Simulation summary

Calculations on bis(cyclopentadienyl)ruthenium adsorbed on a full inhibitor layer of bis(dimethylamino)dimethylsilane (bound by SiMe2(NMe2)2 + H* → SiC4H12N* + C2H7N; 2.1 per nm²), less one molecule per cell, on a-SiO2 with a surface OH coverage of 4.1 per nm² (1.45 nm² surface unit cell, gas-phase pressure of 10 Pa) with transition-state theory on optB88-vdW//r²SCAN+rVV10 (remark: not checked against measurements; one patch of a glass that a learned potential made; the reference layer relaxed to a lower form; the slab has a lower form; with estimated vibrations) yield a common logarithm of the fraction of sites occupied by the intact molecule at equilibrium at 250 °C, disregarding reactions of -4.0. Calculations on pentakis(dimethylamido)tantalum adsorbed on a full inhibitor layer of acetic acid (bound by AcOH → C2H3O2* + ½ H2; 7.4 per nm²), less one molecule per cell, on bare W(110) slab (1.48 nm² surface unit cell, gas-phase pressure of 10 Pa) with transition-state theory on optB88-vdW//r²SCAN+rVV10 (remark: not checked against measurements; with estimated vibrations) yield a common logarithm of the fraction of sites occupied by the intact molecule at equilibrium at 250 °C, disregarding reactions of -9.0.